Simulation summary

trisilylamine adsorbed on amorphous Al2O3 with 7.2 OH per nm², undissociated, 0.90 molecules/nm²
functional: r2SCAN+rVV10
remark: not checked against measurements; one small patch, and a learned potential made the glass; the surface is metastable, as it has a lower form
ΔE_ads (negative means binding): -0.81 eV

AlMe2Cl adsorbed on α-cristobalite SiO2(101) with 4.9 Cl per nm², undissociated, 0.61 molecules/nm²
functional: CCSD(T)-corrected RPA+rSE//r2SCAN+rVV10
remark: not checked against measurements; counts from the monomer, though the vapour can be largely dimers; at best metastable, as a reacted form is lower in r2SCAN+rVV10
ΔE_ads (negative means binding): -0.46 eV

CF2 adsorption on fluorinated β-Ga2O3(010) (2.9 F_t and 8.7 F_br per nm²), undissociated, 0.73 molecules/nm²
functional: RPBE-D3//r2SCAN+rVV10
remark: not checked against measurements; the surface is metastable, as it has a lower form; a bond of the surface opens
ΔE_ads (negative means binding): -1.41 eV

acetylacetone (enol) adsorbed on Si(100)-(2×1), with one OH and one H on each dimer, and every OH on the same side of the row, undissociated, 0.85 molecules/nm²
functional: RPA@PBEsol//r2SCAN+rVV10
remark: not checked against measurements; at best metastable, as a reacted form is lower in r2SCAN+rVV10
ΔE_ads (negative means binding): -0.57 eV

SiH3(NMe2) adsorbed on bare bixbyite In2O3(111), undissociated, 0.56 molecules/nm²
functional: rev-vdW-DF2//r2SCAN+rVV10
remark: not checked against measurements; partly dissociated, with a bond stretched by over 18%; at best metastable, as a reacted form is lower in r2SCAN+rVV10
ΔE_ads (negative means binding): -1.15 eV

AlMe3 adsorbed on β-Si3N4(0001) with 6.0 Si-H and 6.0 NH per nm², undissociated, 0.67 molecules/nm²
functional: ωB97M-V//r2SCAN+rVV10
remark: not checked against measurements; counts from the monomer, though the vapour can be largely dimers
ΔE_ads (negative means binding): -1.06 eV

TiCl4 adsorbed on bare tetragonal SrTiO3(001) with TiO2 termination, undissociated, 0.83 molecules/nm²
functional: HSE06-D3//r2SCAN+rVV10
remark: not checked against measurements; partly dissociated, with a bond stretched by over 18%; the real surface's reconstruction is left out; at best metastable, as a reacted form is lower in r2SCAN+rVV10; a bond of the surface opens
ΔE_ads (negative means binding): -3.79 eV

atomic I on I-precovered Ru(0001) (5.9 I/nm²), lateral cell area: 1.02 nm²
functional: optB88-vdW//rev-vdW-DF2
remark: the same calculation in rev-vdW-DF2 missed its lab check on clean surfaces
binding energy to the surface (negative if bound): -2.61 eV
weakening of adsorption relative to the clean surface (positive if weaker): 1.00 eV

BH2OC(CH3)(CHC(CH3)(O)) adsorbed on the Ni (111) facet
functional: rev-vdW-DF2
remark: this method missed its lab check
binding energy to the surface (negative if bound): -1.45 eV
E_f (vs. BH3(g), H2O(g), CH4(g), H2(g)): 2.11 eV

O2 adsorbed on Si-terminated hexagonal MoSi2(10-11)
functional: rev-vdW-DF2
remark: this method missed its lab check
binding energy to the surface (negative if bound): -2.85 eV
energy of formation from H2O(g) and H2(g): 2.00 eV

HF adsorbed on fluorinated bixbyite Y2O3(111), with 3.1 bridging F per nm², coverage 0.52 per nm², intact
functional: HSE06-D3//r2SCAN+rVV10
remark: not checked against measurements; at best metastable, as a reacted form is lower in r2SCAN+rVV10
ΔE_ads (negative means binding): -1.12 eV

NH3(ads) on bare monoclinic-phase ZrO2(-111), undissociated, 0.75 molecules/nm²
functional: RPBE-D3//r2SCAN+rVV10
ΔE_ads (negative means binding): -1.13 eV

H2S adsorbed on fluorinated monoclinic HfO2(-111), with 18.3 F per nm², coverage 0.76 per nm², intact
functional: ωB97M-V//r2SCAN+rVV10
remark: not checked against measurements; the surface is metastable, as it has a lower form; a bond of the surface opens
ΔE_ads (negative means binding): -0.63 eV

HNMe2 adsorbed on GaN(0001), with OH on three in four of the top Ga atoms and H2O on the rest, undissociated, 0.95 molecules/nm²
functional: HSE06-D3//r2SCAN+rVV10
remark: not checked against measurements; the slab has an unscreened polarization field; the surface is metastable, as it has a lower form; at best metastable, as a reacted form is lower in r2SCAN+rVV10
ΔE_ads (negative means binding): -0.71 eV

RuCp2 adsorbed on Ge(100)-(2×1), with one H on each dimer atom, undissociated, 0.78 molecules/nm²
functional: r2SCAN+rVV10
remark: not checked against measurements
ΔE_ads (negative means binding): -0.56 eV

PF3/Mo(110)
functional: r2SCAN+rVV10//rev-vdW-DF2
remark: the same calculation in rev-vdW-DF2 missed its lab check
binding energy to the surface (negative if bound): -1.88 eV
formation energy referenced to gas-phase HF, PH3 and H2: -3.28 eV

adsorbed Rh(CH2CHCH2)3 on Rh(111) with preadsorbed NH at 5.7 per nm², lateral cell area: 1.57 nm²
functional: RPBE//rev-vdW-DF2
remark: the same calculation in rev-vdW-DF2 missed its lab check on clean surfaces
binding energy to the surface (negative if bound): 0.23 eV

CoCp(CO)2 adsorbed on bare Ir(111), undissociated, 0.98 molecules/nm²
functional: rev-vdW-DF2
remark: the same calculation in r2SCAN+rVV10 missed its lab check; partly dissociated, with a bond stretched by over 18%; at best metastable, as a reacted form is lower in r2SCAN+rVV10
ΔE_ads (negative means binding): -2.45 eV

N2H4 adsorbed on bare anatase TiO2(101), coverage 0.86 per nm², intact
functional: rev-vdW-DF2//r2SCAN+rVV10
ΔE_ads (negative means binding): -1.30 eV

ZnEt2 adsorbed on hydroxylated wurtzite ZnO(10-10), with 3.0 terminal OH, 3.0 bridging OH and 3.0 H2O per nm², coverage 0.75 per nm², intact
functional: RPBE-D3//r2SCAN+rVV10
remark: not checked against measurements
ΔE_ads (negative means binding): -0.77 eV

CH3C(CH3)NH/W(110)
functional: r2SCAN+rVV10//rev-vdW-DF2
remark: the same calculation in rev-vdW-DF2 missed its lab check
binding energy to the surface (negative if bound): -2.53 eV
formation energy referenced to gas-phase CH4, NH3 and H2: 0.99 eV

TiBr4 adsorbed on the hydrogen-terminated Si0.5Ge0.5(100) surface with a (2×1) dimer reconstruction and a single H on each dimer atom, undissociated, 0.82 molecules/nm²
functional: ωB97M-V//r2SCAN+rVV10
remark: not checked against measurements; one random arrangement of the alloy
ΔE_ads (negative means binding): -0.53 eV

cyclo-[CH2CH2CH2CHCH] on Si-terminated NbSi2(10-12)
functional: rev-vdW-DF2
remark: this method missed its lab check
binding energy to the surface (negative if bound): -1.10 eV
energy of formation from CH4(g) and H2(g): 3.71 eV

SiMe3Cl adsorbed on hydroxylated rutile SnO2(110), with 4.7 terminal OH and 4.7 bridging OH per nm², coverage 0.78 per nm², intact
functional: ωB97M-V//r2SCAN+rVV10
remark: not checked against measurements; depends on the slab's thickness
ΔE_ads (negative means binding): -0.50 eV

OH on freestanding 1L-MoS2, undissociated, 0.72 molecules/nm²
functional: HSE06-D3//r2SCAN+rVV10
remark: not checked against measurements
ΔE_ads (negative means binding): -0.38 eV